Computed values

Calculations on B replacing Si at a (110) twin boundary in NiSi (MnP-type) (solute coverage 1.47 atoms/nm²) with RPBE (remark: not checked against measurements) yield a segregation energy at the most favorable site relative to the corresponding bulk NiSi site, negative if segregating of -0.33 eV.